First-principles data

At the r²SCAN level, Zn3MnVN4 in C2, no. 5 (remark: the magnetic order is undecided) shows a largest atomic moment of 3.55 μB, a magnetisation of 0.00 T, a size of the spin polarisation at Fermi level of 0.00 % and a lead of parallel spins over the best other order of -117 meV per magnetic atom.

According to r²SCAN, BaNiC in P3, no. 143 (remark: the magnetic order is undecided) has a largest atomic moment of 0.79 μB, a magnetisation of 0.07 T, a size of the spin polarisation at Fermi level of 39 % and a lead of parallel spins over the best other order of 0.0 meV per magnetic atom.

According to r²SCAN, Cs2SrSnI6 in P2_1/c, no. 14 has a density of 4.38 g/cm³, an energy above competing phases of -2 meV/atom and a cohesive energy of 2.89 eV/atom.

At the r2SCAN+rVV10 level, α-SnO in P4/nmm, no. 129 shows a shear modulus of 29.8 GPa and a Young's modulus of 73.6 GPa.